DFT-HSE06 run on B2 LiPd, +3% biaxial strain in the (111) plane, other dimensions held (remark: without LO-TO splitting) finished: top zone-centre optical mode = 354 1/cm
DFT-PBEsol run on rhombohedral ordered Sr0.5Ca0.5Te (space group #166) finished: volume = 34 Å3/atom
DFT (LDA) run on Tl2ZnGeS4 (space group I-42m) finished: bulk modulus B0 = 42 GPa
PBEsol on HSE06 bands + spin-orbit coupling run on tetragonal MgScNO (space group #123), -1.2% uniaxial strain along [001] (remark: doubtful) finished: isotropic average of the electron mobility at T = 300 K = 446.4 cm2/V·s, μe along the stress axis at 300 K = 50.06 cm2/V·s, average μe perpendicular to the stress direction at T = 300 K = 644.6 cm2/V·s, directionally averaged hole mobility at 300 K = 289.8 cm2/V·s, longitudinal hole mobility μh (along the stress, T = 300 K) = 40.98 cm2/V·s, mean transverse hole mobility μh (⊥ loading axis, T = 300 K) = 414.3 cm2/V·s
DFT-PBEsol run on monoclinic HgBiOSe (space group #5) finished: calculated direct band gap = 1.350 eV
DFT-r2SCAN run on hexagonal SrAuSb (space group #187) finished: calculated band-gap energy = 0.0 eV
DFT-PBEsol run on tetragonal V8Ir (space group #139) (remark: without LO-TO splitting) finished: top zone-centre optical mode = 343 1/cm
DFT-r2SCAN run on monoclinic Ag2ZnSiS2Te2 (space group #5) (remark: without LO-TO splitting) finished: top zone-centre optical mode = 487 1/cm
MS0 run on tetragonal CuAu2In (space group #123) finished: ΔEf = -0.1 eV/atom
DFT-PBEsol run on Mg2Pd2Al (space group Immm), +1.5% uniaxial strain along [001] finished: volume = 17 Å3/atom
DFT-HSE06 run on orthorhombic ZnAlInO4 (space group #74) finished: calculated band-gap energy = 3.9 eV
r²SCAN+rVV10 run on monoclinic SbBiTeSe2 (space group #8) (remark: doubtful: it includes the strain energy of another functional's geometry) finished: ΔEf = -0.3 eV/atom